According to HSE06, orthorhombic HfZr₂N₄ [#63] has a formation energy of -1.65 eV/atom.
At the RPBE level, a (101̄4)-oriented surface of rhombohedral chromium orthoborate (CrBO₃) [#167] (slab: large) shows an adsorption energy of OH by RPBE of 0.51 eV.